| formula | space group | system | theory | density of states within about 0.4 eV of the Fermi energy [states/eV per atom] | spin polarisation near the Fermi level [%] | total magnetization of the cell [Bohr magnetons] | largest single-site spin moment (m_max) [Bohr magnetons] |
|---|---|---|---|---|---|---|---|
| monoclinic VPtS4 | C2/m | neutral Pt vacancy, 36-atom cell | HSE06+D3(BJ) | 0.051 | 62.30 | 6 | 1.572 |